DFT results

## HfZrMo (space group I4mm), (100) surface, 8.4 Å film
GGA-PBEsol results
electronic DOS in a window of about ±0.2 eV centered on the Fermi energy: 1.360 states/eV per atom

## tetragonal LaCuZnGa2 (space group I-4m2), lithium at the copper position, 1/5 substitution
GGA-PBEsol results
electronic DOS in a window of about ±0.4 eV centered on the Fermi energy: 0.437 states/eV per atom

## L12 NbRu3, rhodium at the niobium position, 1/8 substitution
r²SCAN results
remark: doubtful
substitution energy E_sub: 1.4 eV

## orthorhombic YPdAl (space group Pnma)
PET-OMat-S (machine-learned potential) results
V/N: 20 Å3/atom